We ran r2SCAN+rVV10 on tetragonal bismuth oxyiodide in #139 and found that its D_calc is 7.17 g/cm^3 and its E_coh per atom is 3.36 eV atom⁻¹. Experimentally, BiOI (P4/nmm) has a density of 7.92 g/cm³.

We ran r2SCAN on monoclinic LaPbSbTe4 in #10 and found that its D_calc is 6.34 g/cm^3, its decomposition energy (negative if stable) is 113 meV/atom and its E_coh per atom is 3.38 eV atom⁻¹.

We ran PBEsol on RaSrSb in I4/mmm and found that its D_calc is 5.90 g/cm^3 and its density of states at the Fermi level is 0.38 per eV per atom.

We ran r2SCAN on D019 SnMg3 and found that its D_calc is 3.59 g/cm^3, its decomposition energy (negative if stable) is 83 meV/atom, its E_coh per atom is 2.21 eV atom⁻¹ and its density of states at the Fermi level is 0.45 per eV per atom.

When tetragonal InHg2TlTe4 in #121 is calculated with r2SCAN+rVV10, the D_calc is 7.62 g/cm^3, the E_coh per atom is 2.26 eV atom⁻¹ and the density of states at the Fermi level is 0.097 per eV per atom.

We ran PBE on tetragonal AlZnYbH in #129 and found that its D_calc is 7.08 g/cm^3, its decomposition energy (negative if stable) is 32 meV/atom, its E_coh per atom is 2.52 eV atom⁻¹ and its density of states at the Fermi level is 0.57 per eV per atom.

We ran r2SCAN on half-Heusler FeTaSb and found that its D_calc is 11.52 g/cm^3, its decomposition energy (negative if stable) is -55 meV/atom and its E_coh per atom is 5.24 eV atom⁻¹.

We ran r2SCAN on monoclinic Na2RbB3O6 in #9 and found that its D_calc is 2.75 g/cm^3, its decomposition energy (negative if stable) is 25 meV/atom and its E_coh per atom is 5.62 eV atom⁻¹.

When tetragonal BeOsTh in #109 is calculated with r2SCAN+rVV10, the D_calc is 12.85 g/cm^3, the E_coh per atom is 6.52 eV atom⁻¹ and the density of states at the Fermi level is 0.143 per eV per atom.

We ran r2SCAN+rVV10 on tetragonal AlCs2BrF4 in #123 and found that its D_calc is 4.75 g/cm^3, its decomposition energy (negative if stable) is 36 meV/atom and its E_coh per atom is 4.55 eV atom⁻¹.

We ran r2SCAN+rVV10 on rhombohedral IrNaTe2 in #166 and found that its D_calc is 7.79 g/cm^3, its decomposition energy (negative if stable) is 67 meV/atom and its E_coh per atom is 3.97 eV atom⁻¹.

We ran r2SCAN+rVV10 on monoclinic ordered Na2W0.5Mo1.5O7 in #15 and found that its D_calc is 4.26 g/cm^3, its decomposition energy (negative if stable) is -3 meV/atom and its E_coh per atom is 5.48 eV atom⁻¹.

When monoclinic OsZr5 in #12 is calculated with r2SCAN+rVV10, the D_calc is 8.51 g/cm^3, the decomposition energy (negative if stable) is 39 meV/atom, the E_coh per atom is 6.58 eV atom⁻¹ and the density of states at the Fermi level is 1.16 per eV per atom.

We ran r2SCAN on PtGaGe in P4/nmm and found that its D_calc is 10.49 g/cm^3, its decomposition energy (negative if stable) is 16 meV/atom, its E_coh per atom is 4.60 eV atom⁻¹ and its density of states at the Fermi level is 0.33 per eV per atom.

When Cs2Mg(SeO3)2 in R-3m is calculated with r2SCAN+rVV10, the D_calc is 4.80 g/cm^3, the decomposition energy (negative if stable) is -20 meV/atom and the E_coh per atom is 4.10 eV atom⁻¹.

When normal spinel Mg2TiO4 in Fd-3m is calculated with r2SCAN, the D_calc is 3.62 g/cm^3, the decomposition energy (negative if stable) is 0 meV/atom and the E_coh per atom is 5.95 eV atom⁻¹. As measured, it has a density of 3.53 g/cm³ (spinel, X-ray density).

When ZrBH in R-3m is calculated with PBE, the D_calc is 5.88 g/cm^3, the decomposition energy (negative if stable) is 9 meV/atom, the E_coh per atom is 5.69 eV atom⁻¹ and the density of states at the Fermi level is 0.13 per eV per atom.

When rhombohedral Th2N2BrF in #160 is calculated with r2SCAN, the D_calc is 8.22 g/cm^3 and the E_coh per atom is 6.58 eV atom⁻¹.

We ran r2SCAN on CaC2-type lutetium dicarbide in #139 and found that its D_calc is 8.67 g/cm^3, its decomposition energy (negative if stable) is 102 meV/atom, its E_coh per atom is 6.83 eV atom⁻¹ and its density of states at the Fermi level is 0.22 per eV per atom. When LuC2 (I4/mmm) is measured, the density is 8.728 g/cm³ (X-ray).

We ran r2SCAN on rhombohedral ThCaN2 in #166 and found that its D_calc is 7.40 g/cm^3, its decomposition energy (negative if stable) is 14 meV/atom and its E_coh per atom is 6.03 eV atom⁻¹.

We ran r2SCAN+rVV10 on RbF3 in Pnnm and found that its D_calc is 3.19 g/cm^3 and its E_coh per atom is 2.46 eV atom⁻¹.

We ran PBEsol on hexagonal GaNb2TaB4 in #187 and found that its D_calc is 8.98 g/cm^3 and its density of states at the Fermi level is 0.35 per eV per atom.

We ran r2SCAN+rVV10 on orthorhombic Bi3CsS5 in #62 (no spin) and found that its D_calc is 5.88 g/cm^3 and its E_coh per atom is 3.34 eV atom⁻¹.

We ran r2SCAN on Pd5Cd4Si in P4/mmm and found that its D_calc is 10.30 g/cm^3, its decomposition energy (negative if stable) is 34 meV/atom, its E_coh per atom is 3.40 eV atom⁻¹ and its density of states at the Fermi level is 0.29 per eV per atom.

When monoclinic holmium tantalate in #13 is calculated with r2SCAN, the D_calc is 9.40 g/cm^3 and the decomposition energy (negative if stable) is -69 meV/atom.

When hexagonal Pb3Zr5P in #193 is calculated with r2SCAN, the D_calc is 9.32 g/cm^3, the decomposition energy (negative if stable) is -61 meV/atom, the E_coh per atom is 5.20 eV atom⁻¹ and the density of states at the Fermi level is 0.48 per eV per atom.

When LiPtH in R-3m is calculated with r2SCAN, the D_calc is 11.03 g/cm^3, the E_coh per atom is 3.66 eV atom⁻¹ and the density of states at the Fermi level is 0.167 per eV per atom.

We ran PBE on hexagonal Tc3MoZr2 in #194 and found that its D_calc is 9.05 g/cm^3, its decomposition energy (negative if stable) is 16 meV/atom, its E_coh per atom is 6.84 eV atom⁻¹ and its density of states at the Fermi level is 1.19 per eV per atom.

We ran r2SCAN+rVV10 on beta-chromium oxyhydroxide in #31 and found that its D_calc is 4.57 g/cm^3, its decomposition energy (negative if stable) is -14 meV/atom and its E_coh per atom is 4.93 eV atom⁻¹. When CrO(OH) (bracewellite, Pnma) is measured, the density is 4.286 g/cm³ (calculated from X-ray cell).

We ran r2SCAN on orthorhombic IrTaGe in #62 and found that its D_calc is 15.98 g/cm^3, its decomposition energy (negative if stable) is 212 meV/atom, its E_coh per atom is 6.78 eV atom⁻¹ and its density of states at the Fermi level is 0.18 per eV per atom.

We ran LDA on hexagonal BiPbNa in #187 and found that its D_calc is 8.39 g/cm^3 and its density of states at the Fermi level is 0.41 per eV per atom.

We ran r2SCAN on tetragonal InY3H4 in #123 and found that its D_calc is 5.22 g/cm^3, its decomposition energy (negative if stable) is -3 meV/atom, its E_coh per atom is 3.80 eV atom⁻¹ and its density of states at the Fermi level is 0.25 per eV per atom.